Task: estimate the HSE06+D3 result for Ir2SOCl2 (Pm) (remark: doubtful: the cell and its end members may not have kept one structure).
Answer: E$_{mix}$ (ref. IrSCl and IrOCl, both P3m1) 6.168 meV atom⁻¹